[r2SCAN] orthorhombic AlCuNbSi (101) [Pmmm]: work function = 4.3 eV
[r2SCAN] ZrSi2-type LuGe2 (130): work function = 4.1 eV
[r2SCAN] orthorhombic NiB (010) [Cmcm], without spin polarization: work function = 5.1 eV
[r2SCAN] rhombohedral W9C4 (10-12) [R32]: work function = 4.3 eV
[r2SCAN] orthorhombic Sn4RhSr (010) [Cmcm]: work function = 4.2 eV
[LDA] tetragonal Ru2SmSi2 (001) [I4/mmm]: work function = 2.7 eV
[r2SCAN] orthorhombic Al4Au3Zr2 (101) [Cmce]: work function = 4.4 eV
[r2SCAN] orthorhombic Cu2Ni9V3 (010) [Cmmm]: work function = 4.6 eV
[r2SCAN] tetragonal GaEu3O (100) [I4/mcm]: work function = 2.2 eV
[PBEsol] tetragonal Pt3IrSi2 (112) [P-4m2]: work function = 5.2 eV
[r2SCAN+rVV10] Hf3Ge2As4 [Pnma], (001) surface: work function = 4.5 eV
[r2SCAN] triclinic AlCa4Si3 (001) [P-1]: work function = 2.4 eV
[r2SCAN] triclinic Ti9O2N8 (114) [P-1]: work function = 2.8 eV
[r2SCAN] FeRhAl2 [I4/mmm], (213) surface: work function = 4.5 eV
[r2SCAN] orthorhombic IrOs2P6 (001) [Pnnm]: work function = 5.0 eV
[r2SCAN] Co3Ir [P63/mmc], (30-31) surface: work function = 4.8 eV
[r2SCAN] tetragonal AlPt9Co4Fe2 (112) [P4/mmm]: work function = 4.8 eV
[r2SCAN] tetragonal AuPt3Fe4 (201) [P4/mmm]: work function = 5.0 eV
[LDA] orthorhombic Au3Pt2La (110) [Imm2]: work function = 5.3 eV
[r2SCAN] MnP-type RhSb (210): work function = 4.8 eV
[r2SCAN] orthorhombic Ni2TiZr2 (100) [Pnnm], without spin polarization: work function = 3.9 eV
[r2SCAN] Hf2SbN [P63/mmc], (10-12) surface: work function = 4.1 eV
[r2SCAN] orthorhombic Sn6PdPr2 (130) [Cmmm]: work function = 4.2 eV
[LDA] Ni5Be4Si2 [Immm], (100) surface, no spin: work function = 5.2 eV
[r2SCAN] cubic Ga3Y12O5 (110) [Ia-3d]: work function = 2.9 eV
[r2SCAN+rVV10] trigonal PdNiSb2 (10-10) [P-3m1], without spin polarization: work function = 4.7 eV
[r2SCAN] trigonal SnSc2CsTe2 (01-13) [P-3m1]: work function = 3.3 eV
[r2SCAN+D4] Hf3C2Te2 [R-3m], (0001) surface: work function = 4.6 eV
[r2SCAN] hexagonal GaFe3Ge2 (0001) [P6/mmm]: work function = 5.1 eV
[r2SCAN] orthorhombic CuSc (010) [Cmcm]: work function = 3.5 eV
[r2SCAN] rhombohedral Al4Zn (0001) [R-3m]: work function = 4.3 eV
[r2SCAN] monoclinic WTa2N5 (110) [C2/m]: work function = 3.9 eV